First-principles data

We ran r²SCAN on Ag4AuSnBiSb in I212121 (remark: doubtful: the cell and its end members may not have kept one structure) and found that its energy of mixing from Ag4AuSnSb2 and Ag4AuSnBi2 in the P-4m2 structure is 0.880 meV/atom.